Relaxed structures from a DFT study of an N vacancy near the interface of Si2N2O on Si(001)

They can include metastable forms and reference structures, such as a clean host or a free molecule. Learned potentials proposed many of the starting structures, and made any amorphous part.

A periodic cell (H16N99O50Si322, net moment 1 μB), relaxed in HSE06:
487
Lattice="11.5491 11.5491 0 -11.5491 11.5491 0 -0.0578 0.2343 28.0609" pbc="T T T"
O -4.197 7.505 0.091
O 7.319 7.506 0.075
N -0.21 11.774 0.146
N -0.21 0.222 0.178
N -8.035 14.874 0.362
N 3.519 14.875 0.377
Si -2.017 3.93 0.747
Si -4.995 11.503 0.671
Si 6.559 11.529 0.73
Si -2.035 15.455 0.725
Si 5.846 7.687 0.807
Si -5.656 7.641 0.861
Si 1.381 7.794 0.861
Si -10.158 11.884 0.897
Si 1.384 11.885 0.889
Si -6.443 15.25 0.933
Si 1.369 19.316 0.909
Si -1.059 7.818 0.999
Si -1.831 11.653 0.966
Si 9.715 11.656 0.992
Si 5.109 15.25 0.961
Si -1.069 19.36 1.009
Si 2.095 4.024 1.137
Si 2.091 15.569 1.147
Si -9.647 9.808 2.045
Si 1.901 9.814 2.038
Si 5.565 5.749 2.148
Si -1.912 5.887 2.1
Si -5.582 9.656 2.095
Si 5.961 9.661 2.105
Si -5.726 13.366 2.121
Si -1.924 17.419 2.086
Si 5.834 13.382 2.163
Si 5.592 17.274 2.202
Si -2.003 2.071 2.264
Si 1.93 6.002 2.333
Si -1.781 9.687 2.251
Si -2.009 13.608 2.251
Si -1.786 21.232 2.262
Si 1.685 2.091 2.413
Si 1.68 13.635 2.415
Si 1.925 17.531 2.369
Si -7.645 9.763 3.38
Si 3.899 9.768 3.382
Si -3.92 17.381 3.425
Si -3.897 5.824 3.458
Si -7.735 13.468 3.489
Si 3.809 13.471 3.503
Si -0.055 5.791 3.594
Si -3.756 9.625 3.566
Si 7.788 9.62 3.573
Si 0.1 9.752 3.617
Si -3.911 13.544 3.594
Si 7.652 13.557 3.621
Si -0.073 17.328 3.601
Si 0.099 21.299 3.622
Si 3.823 5.943 3.675
Si -0.18 13.594 3.747
Si 3.828 17.488 3.698
Si -0.172 2.047 3.751
Si 3.836 3.893 4.859
Si -3.865 3.955 4.917
Si -3.862 7.715 4.917
Si -0.009 7.772 4.919
Si -7.683 7.905 4.922
Si 3.865 7.903 4.914
Si -7.719 11.597 4.889
Si -3.846 11.585 4.911
Si 3.827 11.597 4.896
Si 7.703 11.584 4.916
Si 3.834 15.439 4.876
Si -3.882 15.503 4.885
Si -3.867 19.255 4.913
Si -0.014 19.316 4.92
Si -0.031 0.078 5.018
Si -0.06 3.959 5.047
Si -0.032 11.627 5.014
Si -0.071 15.501 5.052
Si -5.805 15.493 6.244
Si -1.992 3.948 6.345
Si 1.936 3.901 6.27
Si -5.779 7.807 6.302
Si -1.941 7.754 6.299
Si 1.926 7.79 6.276
Si 5.767 7.804 6.298
Si -9.621 11.621 6.3
Si -5.789 11.612 6.255
Si -1.967 11.598 6.334
Si 1.924 11.622 6.303
Si 5.759 11.612 6.258
Si 9.582 11.596 6.338
Si 1.928 15.449 6.277
Si -2.012 15.495 6.332
Si 5.746 15.492 6.256
Si -1.946 19.299 6.297
Si 1.923 19.337 6.277
Si 1.922 2 7.649
Si 1.939 5.83 7.616
Si 5.734 5.845 7.638
Si -5.789 13.562 7.604
Si 5.759 13.56 7.61
Si 1.935 17.38 7.619
Si 5.735 17.396 7.644
Si -1.959 5.849 7.698
Si -5.788 9.727 7.666
Si -1.971 9.679 7.686
Si 1.897 9.7 7.661
Si 5.76 9.724 7.665
Si 9.575 9.676 7.686
Si 1.92 13.549 7.655
Si 9.583 13.547 7.666
Si -1.97 13.55 7.66
Si -1.966 17.394 7.694
Si 1.896 21.248 7.66
Si -0.02 1.998 8.995
Si -3.899 5.835 9.034
Si 0.011 5.802 8.989
Si 3.822 5.82 9.016
Si -7.722 9.714 9.02
Si -0.022 9.691 9.024
Si 3.827 9.717 9.022
Si -7.703 13.572 8.989
Si -3.893 13.555 9.008
Si -0.023 13.553 8.995
Si 3.845 13.573 8.995
Si 7.655 13.552 9.012
Si -3.904 17.386 9.032
Si 0.004 17.351 8.988
Si 3.82 17.368 9.018
Si -0.024 21.237 9.023
Si -3.892 9.72 9.054
Si 7.654 9.719 9.055
Si 0.003 7.723 10.329
Si 3.821 7.757 10.335
Si -0.004 19.272 10.33
Si 3.819 19.304 10.335
Si -0.025 0.09 10.363
Si -0.013 3.894 10.398
Si -3.905 7.767 10.365
Si 7.636 7.767 10.368
Si -0.022 11.645 10.363
Si -7.718 11.674 10.362
Si -3.891 11.667 10.404
Si 3.833 11.676 10.368
Si 7.653 11.664 10.408
Si -3.888 15.447 10.41
Si -0.01 15.447 10.402
Si 7.652 15.446 10.412
Si -7.735 15.451 10.412
Si 3.811 15.452 10.419
Si -1.936 7.729 11.645
Si -1.946 19.277 11.647
Si -5.834 7.723 11.708
Si 5.71 7.733 11.718
Si 1.914 7.76 11.699
Si 9.605 11.646 11.726
Si -9.643 11.705 11.719
Si -1.939 11.654 11.725
Si 1.908 11.713 11.723
Si 1.91 19.304 11.697
Si -1.949 3.878 11.758
Si 1.889 3.888 11.808
Si -5.826 11.673 11.765
Si 5.721 11.674 11.776
Si -5.817 15.424 11.782
Si -1.941 15.438 11.767
Si 1.889 15.444 11.819
Si 5.726 15.424 11.794
Si -1.993 5.844 13.048
Si -9.655 9.738 12.957
Si -5.863 9.675 12.983
Si -1.919 9.662 12.957
Si 1.902 9.746 12.959
Si 5.675 9.683 13.007
Si -1.941 21.204 12.962
Si 1.916 5.86 13.104
Si -5.805 17.358 13.102
Si -1.981 17.404 13.064
Si 1.914 17.416 13.118
Si 5.735 17.36 13.113
Si -1.897 13.524 13.181
Si 9.639 13.515 13.177
Si -5.834 13.553 13.245
Si -9.67 13.534 13.256
Si 1.882 13.54 13.267
Si 5.709 13.552 13.261
Si -3.888 9.545 14.194
Si 7.647 9.547 14.222
Si -7.785 9.686 14.337
Si 0.007 9.839 14.297
Si -0.011 21.367 14.288
Si -0.071 5.964 14.364
Si 3.75 9.708 14.368
Si -0.063 17.532 14.395
Si -3.888 5.765 14.466
Si 3.851 5.779 14.487
Si -3.826 13.487 14.52
Si 7.718 13.475 14.534
Si -3.885 17.326 14.467
Si 3.843 17.341 14.511
Si -0.048 2.018 14.68
Si -7.765 13.515 14.693
Si 3.778 13.523 14.718
Si -0.038 13.581 14.698
Si -0.045 7.971 15.624
Si -3.894 11.366 15.585
Si 7.623 11.362 15.626
Si 7.584 7.747 15.737
Si -3.964 7.75 15.712
Si 3.776 7.777 15.696
Si 3.766 19.342 15.721
Si -0.034 19.536 15.673
Si -0.023 4.162 15.828
Si -3.759 3.877 15.906
Si -7.758 11.426 15.906
Si -3.747 15.438 15.897
Si -0.012 15.729 15.854
Si 3.773 11.448 15.963
Si -0.087 11.504 15.985
Si -0.125 23.031 15.953
Si 3.803 3.977 16.062
Si 3.792 15.54 16.085
Si -2.007 8.226 16.876
Si -5.705 10.683 16.89
Si 5.808 10.676 16.939
Si -2.009 19.765 16.915
Si 1.833 7.795 17.01
Si -5.901 8.17 17.05
Si 5.631 8.166 17.063
Si 1.842 19.387 17.085
Si -2.18 11.131 17.151
Si 9.344 11.108 17.176
Si -5.665 15.205 17.224
Si 5.867 15.186 17.24
Si -1.835 4.418 17.302
Si 1.787 4.587 17.285
Si -9.725 11.083 17.26
Si -1.834 15.972 17.313
Si 1.784 16.14 17.338
Si 1.833 11.085 17.363
N 1.875 9.367 17.895
N 1.67 6.243 17.968
N -2.435 9.595 18.021
O 9.237 12.526 18.031
O -2.275 12.557 18
N 1.674 17.815 18.03
N 1.902 20.973 17.979
N 9.088 9.58 18.056
H -1.519 3.356 18.278
N -5.47 13.735 18.259
N 6.036 13.718 18.292
H -1.51 14.902 18.277
Si -1.783 6.593 18.426
O -6.217 7.247 18.411
O 5.31 7.25 18.425
O 1.491 14.93 18.446
O 1.485 3.463 18.461
Si -1.785 18.13 18.469
N -9.608 12.184 18.606
N -5.262 16.228 18.619
N 6.297 16.217 18.622
Si -5.392 12.039 18.723
Si 6.052 12.021 18.791
N 1.862 12.014 18.882
N -3.275 7.17 19.082
N -3.289 18.703 19.104
Si 1.724 2.184 19.414
Si 5.483 5.962 19.418
Si 5.5 17.512 19.411
Si 8.302 8.845 19.49
Si -3.227 8.866 19.451
Si -2.705 13.012 19.483
Si 8.795 12.977 19.509
Si 1.728 13.699 19.475
Si -4.921 14.803 19.505
Si 6.62 14.793 19.518
Si 1.116 6.506 19.619
N -0.5 7.077 19.566
Si 1.753 9.367 19.6
N -6.684 11.206 19.601
N -0.528 18.59 19.643
N 4.771 11.128 19.701
Si -8.227 11.879 19.711
Si 1.114 18.094 19.68
Si 1.665 20.989 19.684
H -3.637 6.691 19.9
O -4.711 9.394 19.923
N -4.054 12.031 19.873
N 7.419 12.029 19.917
H -3.653 18.218 19.918
N 4.088 5.125 19.993
O 6.823 9.386 19.961
Si 3.252 11.831 20.031
N -8.186 13.589 19.967
N 3.384 13.594 19.956
N 8.222 14.547 19.971
N -3.318 14.567 19.965
N 4.099 16.682 19.981
O 0.092 21.193 20.037
O 0.226 9.659 20.09
N 2.177 7.813 20.252
N 2.116 19.444 20.335
O -1.426 12.73 20.434
O 10.081 12.692 20.455
N -9.012 10.609 20.607
Si 4.107 14.968 20.648
Si -0.655 8.406 20.675
Si -6.019 10.009 20.744
Si -7.448 14.961 20.657
Si -0.696 19.943 20.724
N 1.313 5.293 20.762
O -5.281 6.459 20.814
Si 5.533 9.981 20.813
O -5.856 14.666 20.839
N 1.342 16.854 20.78
O -5.294 18.007 20.821
N 0.791 2.471 20.921
N -2.264 8.844 20.889
O 5.697 14.681 20.863
N -2.31 20.349 20.947
N 0.803 14.052 20.956
Si 2.969 5.475 21.23
Si 3 17.024 21.234
N -6.802 8.587 21.424
N 4.727 8.57 21.457
Si -0.718 2.046 21.578
Si -4.055 11.886 21.588
Si 7.454 11.889 21.632
Si -0.709 13.615 21.592
Si 3.06 8.113 21.747
Si -3.122 14.808 21.68
Si 8.427 14.803 21.682
O -1.511 3.476 21.773
Si 1.32 3.886 21.776
O -1.513 15.039 21.79
Si 1.345 15.456 21.8
Si 3.094 19.677 21.797
N 3.034 3.878 21.866
N 3.062 15.434 21.875
N -5.517 11.131 21.988
H -3.851 4.434 22.125
Si -5.624 7.443 22.09
Si 5.906 7.423 22.108
O -0.042 8.075 22.132
N 5.994 11.126 22.056
H -3.865 15.977 22.126
Si 2.558 10.973 22.166
O -0.028 19.723 22.19
Si -9.121 10.766 22.281
N -2.834 10.981 22.329
Si -2.83 9.297 22.44
N 8.678 10.975 22.359
N 3.046 6.587 22.51
Si 8.682 9.291 22.486
N -3.511 13.314 22.485
N 8.03 13.319 22.504
N 3.08 18.13 22.506
N -4.338 8.455 22.701
N 7.166 8.459 22.736
N 2.453 9.341 22.729
O 1.158 11.593 22.66
O -7.932 11.713 22.731
O -10.467 11.42 22.834
N -8.95 9.245 22.982
N -0.796 1.408 23.2
O 3.637 11.498 23.246
Si -6.412 11.866 23.222
N -0.796 12.958 23.207
H 6.013 14.071 23.303
N 0.793 4.251 23.432
Si 5.196 11.815 23.383
Si -2.407 12.263 23.4
Si 9.14 12.266 23.412
N 5.167 13.533 23.406
N -6.383 13.577 23.383
H -5.508 14.078 23.409
N 0.815 15.831 23.446
N -6.151 6.399 23.466
N 5.384 6.361 23.456
H -4.692 8.767 23.605
H 6.785 8.788 23.623
Si -0.446 8.032 23.694
Si 0.837 12.654 23.848
Si -0.452 19.624 23.752
Si 0.811 1.077 23.882
O -3.597 6.044 23.876
N -1.778 9.129 23.869
O -3.6 17.593 23.869
N -1.81 20.686 23.913
Si 3.775 5.966 23.979
N -1.031 6.481 23.961
N -9.355 13.669 23.957
N 2.208 13.709 23.955
Si 3.791 17.526 23.985
N -1.021 18.053 23.966
Si -7.681 14.148 24.297
Si 3.879 14.144 24.307
N 3.488 4.308 24.424
Si -0.229 5.095 24.437
Si 2.16 9.378 24.435
N 3.521 15.867 24.438
Si -0.228 16.657 24.439
Si -5.015 5.991 24.626
Si -5.021 17.512 24.613
Si 2.2 20.898 24.638
Si 1.887 3.675 24.66
N 0.936 8.161 24.712
Si 1.909 15.252 24.676
Si -2.345 5.922 24.846
H 1.611 10.644 24.802
N -6.133 11.356 24.819
Si -2.344 17.486 24.839
N 0.881 19.763 24.845
H -9.767 10.689 24.929
N -3.007 11.563 24.897
N 8.566 11.596 24.924
N -1.663 4.345 25.047
N 5.619 11.349 24.962
N -1.667 15.905 25.032
H -6.334 10.415 25.129
Si -2.303 10.033 25.247
Si 9.219 10.05 25.283
H 5.261 10.454 25.273
O -4.993 16.027 25.254
O 6.559 16.065 25.29
N 3.238 6.779 25.406
O -10.994 12.252 25.442
O 0.586 12.268 25.412
N 3.212 18.343 25.4
O 3.439 9.314 25.521
O 6.433 7.133 25.747
O -8.095 9.3 25.74
Si 1.541 6.995 25.828
O -5.103 7.167 25.755
N 0.699 5.54 25.867
N 0.689 17.077 25.879
Si 1.518 18.534 25.873
N -7.418 13.626 25.965
N 4.136 13.62 25.973
O -3.412 9.186 26.09
O 8.09 9.197 26.095
Si -6.12 12.531 26.065
Si 5.463 12.569 26.14
N -4.669 13.502 26.134
O -1.095 10.489 26.244
N 6.897 13.547 26.185
O -2.654 18.231 26.25
N 1.64 3.243 26.331
O -2.646 6.667 26.257
N -1.739 13.283 26.312
N 1.657 14.799 26.34
O -1.131 22.035 26.301
Si -3.275 12.524 26.361
Si 8.275 12.547 26.392
N 9.812 13.298 26.367
Si -1.765 3.441 26.483
Si -0.546 12.026 26.513
Si -1.771 14.975 26.453
Si -3.834 7.722 26.601
Si 3.544 8.037 26.552
Si 10.984 12.023 26.553
Si -4.654 15.163 26.609
Si 6.908 15.207 26.644
Si -3.859 19.27 26.587
Si 3.551 19.496 26.649
Si -8.602 13.984 27.143
Si 2.956 13.985 27.153
Si 0.822 4.431 27.253
N 1.986 7.769 27.321
Si 0.813 15.967 27.262
N -3.147 3.907 27.405
N -3.16 15.416 27.375
N 1.991 19.22 27.391
O -6.088 11.677 27.461
O 4.701 8.168 27.648
O 5.423 11.764 27.56
O -5.74 15.758 27.602
O 5.814 15.788 27.638
N -0.731 4.003 27.719
O -6.84 8.015 27.736
H -1.543 8.18 27.654
N -0.744 15.525 27.702
H -1.539 19.726 27.66
O -9.142 12.568 27.79
O 2.408 12.57 27.792
N -3.395 11.842 27.999
N 8.147 11.851 28.027

A periodic cell (H16N99O50Si322, charge -1), relaxed in HSE06:
487
Lattice="11.5491 11.5491 0 -11.5491 11.5491 0 -0.0578 0.2343 28.0609" pbc="T T T"
O -4.191 7.517 0.092
O 7.323 7.506 0.076
N -0.21 0.224 0.177
N -0.215 11.772 0.158
N -8.034 14.873 0.359
N 3.521 14.876 0.381
Si -2.013 3.933 0.746
Si -4.998 11.502 0.671
Si 6.561 11.534 0.733
Si -2.033 15.457 0.723
Si 5.851 7.684 0.808
Si -5.652 7.642 0.858
Si 1.385 7.795 0.855
Si -10.158 11.886 0.895
Si 1.383 11.888 0.892
Si -6.444 15.248 0.934
Si 1.374 19.315 0.904
Si -1.056 7.821 0.999
Si -1.835 11.652 0.972
Si 9.715 11.658 0.989
Si 5.11 15.25 0.963
Si -1.066 19.36 1.007
Si 2.095 4.025 1.131
Si 2.093 15.571 1.146
Si -9.646 9.809 2.042
Si 1.902 9.814 2.037
Si -1.909 5.889 2.099
Si -5.583 9.656 2.095
Si 5.963 9.662 2.103
Si -5.727 13.365 2.122
Si -1.921 17.42 2.086
Si 5.568 5.748 2.15
Si 5.837 13.383 2.168
Si 5.596 17.275 2.202
Si -2.002 2.072 2.263
Si 1.931 6.003 2.33
Si -1.782 9.686 2.254
Si -2.01 13.61 2.252
Si -1.785 21.232 2.259
Si 1.685 2.094 2.41
Si 1.681 13.638 2.416
Si 1.928 17.533 2.368
Si -7.646 9.762 3.38
Si 3.899 9.768 3.38
Si -3.918 17.38 3.426
Si -3.895 5.825 3.458
Si -7.736 13.469 3.489
Si 3.809 13.472 3.504
Si -0.053 5.792 3.593
Si -3.758 9.624 3.567
Si 7.789 9.62 3.572
Si 0.101 9.752 3.617
Si -3.913 13.545 3.595
Si 7.655 13.559 3.623
Si -0.071 17.329 3.601
Si 0.099 21.299 3.62
Si -0.171 2.048 3.75
Si 3.823 5.944 3.674
Si -0.181 13.596 3.747
Si 3.83 17.49 3.697
Si 3.835 3.894 4.858
Si -3.864 3.956 4.918
Si -3.864 7.714 4.918
Si -0.009 7.772 4.92
Si -7.684 7.906 4.922
Si 3.864 7.903 4.913
Si -7.721 11.597 4.888
Si -3.847 11.585 4.91
Si 3.826 11.596 4.895
Si 7.703 11.584 4.916
Si 3.833 15.441 4.876
Si -3.882 15.503 4.886
Si -3.867 19.255 4.912
Si -0.014 19.317 4.92
Si -0.031 0.078 5.016
Si -0.06 3.96 5.046
Si -0.032 11.628 5.014
Si -0.071 15.502 5.052
Si -5.807 15.494 6.243
Si -1.992 3.948 6.345
Si 1.935 3.901 6.27
Si -5.78 7.806 6.303
Si -1.941 7.754 6.299
Si 1.926 7.79 6.276
Si 5.766 7.804 6.297
Si -9.622 11.62 6.3
Si -5.791 11.612 6.254
Si -1.968 11.597 6.333
Si 1.924 11.622 6.303
Si 5.758 11.611 6.257
Si 9.582 11.595 6.337
Si 1.927 15.45 6.277
Si -2.012 15.496 6.332
Si 5.745 15.492 6.255
Si -1.946 19.3 6.297
Si 1.922 19.337 6.277
Si 1.92 1.999 7.649
Si 1.937 5.83 7.616
Si 5.732 5.845 7.637
Si -5.791 13.562 7.602
Si 5.756 13.559 7.609
Si 1.933 17.38 7.621
Si 5.731 17.395 7.643
Si -1.961 5.848 7.698
Si -5.791 9.727 7.665
Si -1.973 9.679 7.686
Si 1.895 9.7 7.662
Si 5.758 9.723 7.665
Si 9.573 9.675 7.687
Si -1.971 13.55 7.659
Si 1.919 13.55 7.656
Si 9.581 13.547 7.665
Si -1.968 17.394 7.694
Si 1.894 21.248 7.661
Si -0.022 1.997 8.995
Si -3.903 5.832 9.031
Si 0.009 5.801 8.989
Si 3.82 5.82 9.016
Si -7.725 9.713 9.021
Si -0.024 9.69 9.024
Si 3.826 9.716 9.023
Si 7.651 13.549 9.009
Si -7.705 13.571 8.988
Si -3.895 13.555 9.006
Si -0.025 13.553 8.996
Si 3.843 13.572 8.995
Si -3.906 17.387 9.032
Si 0.002 17.352 8.99
Si 3.818 17.367 9.02
Si -0.026 21.236 9.024
Si -3.895 9.72 9.052
Si 7.653 9.718 9.055
Si -0.001 7.722 10.328
Si 3.819 7.757 10.336
Si -0.008 19.272 10.334
Si 3.815 19.304 10.337
Si -0.017 3.892 10.398
Si -3.912 7.765 10.361
Si 7.634 7.767 10.37
Si -0.024 11.645 10.363
Si 11.521 11.639 10.365
Si -7.721 11.674 10.363
Si -3.896 11.667 10.401
Si 3.831 11.676 10.369
Si 7.649 11.663 10.409
Si -7.738 15.45 10.411
Si -3.891 15.448 10.407
Si -0.013 15.448 10.403
Si 7.646 15.441 10.408
Si 3.808 15.451 10.421
Si -1.944 7.724 11.639
Si -5.837 7.722 11.709
Si 5.707 7.734 11.719
Si 1.911 7.758 11.698
Si 9.601 11.643 11.727
Si -9.646 11.704 11.721
Si -1.945 11.654 11.721
Si 1.905 11.712 11.723
Si -1.949 19.278 11.652
Si 1.907 19.303 11.701
Si -1.957 3.871 11.754
Si 1.887 3.886 11.807
Si -5.829 11.673 11.765
Si 5.718 11.674 11.779
Si -5.819 15.425 11.78
Si -1.947 15.44 11.766
Si 1.886 15.442 11.82
Si 5.722 15.421 11.796
Si -1.93 9.658 12.945
Si -2.003 5.836 13.039
Si -5.866 9.675 12.983
Si 1.9 9.743 12.958
Si 5.668 9.683 13.011
Si -1.948 21.205 12.969
Si 1.889 21.287 12.96
Si 1.913 5.857 13.102
Si -5.807 17.357 13.101
Si -1.985 17.404 13.069
Si 1.911 17.414 13.122
Si 5.73 17.358 13.114
Si -1.902 13.526 13.177
Si 9.632 13.512 13.179
Si -5.838 13.554 13.244
Si -9.675 13.533 13.258
Si 1.88 13.539 13.268
Si 5.704 13.55 13.265
Si -3.892 9.545 14.195
Si 7.639 9.552 14.23
Si -0.083 5.952 14.349
Si -7.788 9.684 14.338
Si -0.006 9.831 14.279
Si -0.017 21.366 14.293
Si 3.745 9.709 14.372
Si -0.065 17.527 14.4
Si -3.893 5.763 14.466
Si 3.849 5.781 14.486
Si -3.83 13.49 14.519
Si 7.714 13.473 14.54
Si -3.89 17.33 14.471
Si 3.84 17.335 14.516
Si -0.055 2.016 14.683
Si -7.768 13.515 14.694
Si 3.774 13.517 14.723
Si -0.044 13.58 14.692
Si -0.06 7.957 15.598
Si -3.902 11.369 15.584
Si 7.603 11.363 15.64
Si -3.967 7.748 15.712
Si 3.761 7.775 15.697
Si 7.573 7.751 15.744
Si 3.763 19.34 15.722
Si -0.039 19.534 15.676
Si -0.03 4.162 15.826
Si -3.761 3.877 15.909
Si -7.763 11.425 15.905
Si -3.749 15.441 15.899
Si -0.006 15.724 15.859
Si 3.745 11.444 15.972
Si -0.104 11.497 15.957
Si -0.135 23.031 15.958
Si 3.798 3.979 16.06
Si 3.792 15.534 16.091
Si -2.008 8.223 16.869
Si -5.709 10.683 16.891
Si -2.015 19.761 16.921
Si 1.803 7.8 16.994
Si 5.784 10.691 16.962
Si -5.903 8.165 17.052
Si 5.616 8.179 17.067
Si -2.181 11.135 17.141
Si 1.84 19.383 17.087
Si 9.329 11.105 17.184
Si -5.669 15.207 17.224
Si 5.868 15.179 17.247
Si -1.837 4.426 17.306
Si 1.779 4.595 17.283
Si -9.729 11.083 17.261
Si -1.831 15.97 17.314
Si 1.783 11.064 17.355
Si 1.789 16.13 17.354
N 1.831 9.345 17.852
N 1.659 6.244 17.953
N -2.433 9.599 18.004
O 9.226 12.518 18.043
O -2.272 12.556 17.999
N 1.675 17.815 18.029
N 1.9 20.973 17.977
N 9.087 9.575 18.062
H -1.525 3.354 18.273
N -5.473 13.737 18.257
N 6.039 13.719 18.294
H -1.511 14.895 18.274
Si -1.769 6.606 18.436
O -6.215 7.241 18.409
O 5.313 7.255 18.426
O 1.484 3.461 18.452
O 1.492 14.937 18.461
Si -1.778 18.126 18.475
N -9.606 12.186 18.605
N -5.267 16.23 18.616
N 6.312 16.217 18.616
Si -5.392 12.043 18.722
N 1.778 12.025 18.837
Si 6 12.027 18.829
N -3.264 7.184 19.088
N -3.282 18.696 19.111
Si 1.723 2.187 19.412
Si 5.479 5.967 19.418
Si -3.206 8.88 19.449
Si 5.493 17.497 19.405
Si 8.304 8.839 19.499
Si -2.702 13.015 19.482
Si 8.776 12.97 19.52
Si 1.764 13.67 19.465
Si -4.925 14.806 19.505
Si 6.616 14.793 19.523
Si 1.13 6.531 19.613
N -0.488 7.096 19.558
Si 1.897 9.429 19.596
N -6.682 11.208 19.602
N -0.519 18.585 19.647
N 4.763 11.1 19.711
Si -8.225 11.884 19.712
Si 1.126 18.087 19.685
Si 1.668 20.988 19.684
H -3.639 6.703 19.898
O -4.695 9.401 19.923
N -4.055 12.037 19.872
N 7.397 12.031 19.931
N 3.394 13.526 19.923
H -3.651 18.209 19.921
N 4.084 5.131 19.99
O 6.835 9.377 19.982
Si 3.111 11.567 20.018
N -8.187 13.594 19.968
N 8.219 14.546 19.977
N -3.32 14.57 19.961
N 4.096 16.66 19.954
O 0.095 21.19 20.038
O 0.319 9.659 20.089
N 2.213 7.795 20.236
N 2.122 19.445 20.331
O -1.435 12.734 20.445
O 10.072 12.689 20.458
N -9.009 10.61 20.605
Si 4.085 14.893 20.613
Si -0.599 8.449 20.651
Si -6.008 10.01 20.74
Si -7.454 14.974 20.655
Si -0.688 19.938 20.727
N 1.304 5.3 20.75
O -5.284 6.45 20.808
Si 5.524 9.976 20.812
O -5.862 14.671 20.837
N 1.357 16.85 20.782
O -5.29 17.999 20.821
N 0.787 2.475 20.916
N -2.22 8.888 20.868
O 5.691 14.678 20.862
N 0.81 14.042 20.958
N -2.301 20.344 20.952
Si 2.958 5.5 21.221
Si 3.024 16.994 21.222
N -6.791 8.588 21.419
N 4.736 8.561 21.466
Si -0.721 2.046 21.574
Si -4.052 11.892 21.587
Si 7.432 11.885 21.643
Si -0.701 13.622 21.592
Si 3.058 8.129 21.741
Si -3.12 14.813 21.675
Si 8.422 14.799 21.686
O -1.516 3.473 21.78
Si 1.315 3.899 21.762
O -1.513 15.046 21.785
Si 1.359 15.442 21.792
Si 3.107 19.665 21.787
N 3.027 3.894 21.86
N 3.076 15.408 21.865
N -5.513 11.132 21.987
H -3.855 4.43 22.133
Si -5.61 7.443 22.079
Si 5.907 7.42 22.107
O -0.031 8.077 22.124
N 5.977 11.115 22.076
H -3.865 15.982 22.118
Si 2.566 11.028 22.221
O -0.018 19.722 22.193
Si -9.116 10.757 22.279
N -2.833 10.991 22.334
Si -2.804 9.306 22.421
N 8.666 10.971 22.362
N 3.04 6.597 22.516
Si 8.681 9.287 22.487
N -3.517 13.323 22.486
N 8.025 13.316 22.51
N 3.103 18.115 22.488
N -4.31 8.448 22.677
N 7.175 8.444 22.744
N 2.473 9.364 22.734
O 1.136 11.565 22.745
O -7.93 11.703 22.739
O -10.463 11.408 22.833
N -8.941 9.233 22.976
N -0.795 1.401 23.195
Si -6.408 11.862 23.221
N -0.804 12.982 23.219
H 5.998 14.073 23.255
N 0.79 4.25 23.428
O 3.623 11.502 23.363
Si 5.191 11.803 23.409
Si -2.408 12.276 23.4
Si 9.139 12.262 23.407
N 5.171 13.522 23.42
N -6.383 13.572 23.383
H -5.51 14.079 23.388
N 0.827 15.846 23.442
N -6.139 6.411 23.468
N 5.385 6.352 23.455
H -4.646 8.741 23.594
H 6.784 8.787 23.621
Si -0.43 8.036 23.682
Si -0.449 19.627 23.752
Si 0.811 1.069 23.875
O -3.589 6.052 23.882
N -1.764 9.136 23.862
Si 0.823 12.672 23.873
O -3.598 17.582 23.875
N -1.804 20.69 23.914
Si 3.773 5.965 23.972
N -1.024 6.488 23.962
N -9.355 13.662 23.954
N 2.199 13.721 23.963
Si 3.802 17.524 23.973
N -1.021 18.057 23.968
Si -7.681 14.146 24.292
Si 3.876 14.138 24.3
N 3.487 4.303 24.42
Si -0.225 5.099 24.433
Si 2.177 9.384 24.435
N 3.533 15.869 24.435
Si -0.223 16.66 24.433
Si 1.886 3.67 24.649
Si -5.008 5.998 24.628
Si -5.022 17.508 24.613
Si 2.211 20.894 24.631
N 0.952 8.157 24.703
Si 1.918 15.266 24.672
Si -2.335 5.931 24.849
N -6.125 11.355 24.82
Si -2.341 17.485 24.841
N 0.885 19.769 24.846
H 1.611 10.625 24.862
H -9.747 10.689 24.919
N -3.003 11.569 24.899
N 8.576 11.598 24.927
N -1.66 4.351 25.049
N 5.651 11.343 24.986
N -1.66 15.905 25.033
H -6.318 10.413 25.129
Si -2.295 10.038 25.237
Si 9.223 10.05 25.283
H 5.259 10.461 25.297
O -4.996 16.024 25.258
O 6.564 16.074 25.295
N 3.245 6.764 25.414
O -10.995 12.245 25.437
O 0.588 12.29 25.44
N 3.214 18.344 25.39
O 3.463 9.301 25.52
O 6.435 7.128 25.749
O -8.087 9.298 25.738
Si 1.547 6.996 25.822
O -5.097 7.172 25.76
N 0.699 5.543 25.868
N 0.684 17.086 25.881
Si 1.522 18.537 25.868
N -7.418 13.624 25.962
N 4.135 13.619 25.973
O -3.404 9.19 26.083
O 8.094 9.196 26.096
Si -6.119 12.53 26.063
Si 5.466 12.575 26.143
N -4.669 13.501 26.142
O -1.094 10.492 26.246
N 6.901 13.553 26.191
N 1.639 3.242 26.325
O -2.638 6.673 26.263
N -1.742 13.285 26.327
N 1.666 14.816 26.341
O -2.65 18.23 26.253
O -1.131 22.034 26.308
Si -3.275 12.523 26.363
Si 8.276 12.55 26.389
N 9.813 13.302 26.371
Si -1.762 3.445 26.482
Si 3.552 8.028 26.55
Si -0.55 12.028 26.525
Si 10.983 12.023 26.55
Si -1.768 14.977 26.454
Si -3.826 7.729 26.6
Si -4.653 15.163 26.61
Si 6.912 15.213 26.646
Si -3.857 19.268 26.586
Si 3.557 19.492 26.643
Si -8.603 13.984 27.137
Si 0.824 4.433 27.246
Si 2.956 13.988 27.15
N 1.991 7.769 27.319
Si 0.815 15.975 27.261
N -3.142 3.914 27.407
N -3.157 15.422 27.375
N 1.999 19.218 27.389
O -6.091 11.677 27.462
O 5.417 11.783 27.574
O -5.735 15.758 27.609
O 5.819 15.79 27.643
N -0.727 4.004 27.72
O -6.837 8.011 27.735
H -1.544 8.187 27.656
O 4.703 8.158 27.656
N -0.741 15.527 27.704
H -1.536 19.726 27.659
O -9.142 12.57 27.789
O 2.401 12.578 27.795
N -3.398 11.839 28.004
N 8.147 11.853 28.027
